First-principles data

Calculations on LiZnGe [F-43m] with AM05 yield a calculated band gap of 0.00 eV.
With hybrid DFT (HSE06), we obtain for MnAl [Pm-3m] (-1.6% biaxial strain in the (110) plane) (remark: doubtful) an energy relative to the unstrained cell of 6.447 meV/atom.
With hybrid DFT (HSE06), we obtain for tetragonal Zr2AgCu [P4mm, No. 99] a volume of 18.8 Å³/atom.
With DFT (PBEsol), we obtain for BaSrBi2O2Te3 [Cm] a bulk modulus of 33 GPa.
With MACE-MPA-0 (machine-learned potential), we obtain for Ba4Zn3HgAs4 [P1] a bulk modulus of 35 GPa.
Calculations on triclinic BaCuAgGeS3Se [P1, No. 1] with DFT (PBEsol) yield a formation energy of -0.78 eV/atom.
Calculations on rhombohedral In2Al2PSb3 [R3m, No. 160] (with the lattice vectors of In2Ga2PSb3) with DFT (PBEsol) yield a lowest optical phonon at the zone centre (negative if imaginary) of 29.95 cm⁻¹.
With BLYP, we obtain for tetragonal MgCoO2 [P4/mmm, No. 123] (remark: not the ground state) a density of states within about 0.2 eV of the Fermi level of 0.972 states/eV per atom, a mean Fermi velocity of 1.643 10⁵ m/s, a spin polarisation near the Fermi level of -64.33 % and a largest spin moment on one atom of 2.023 μB.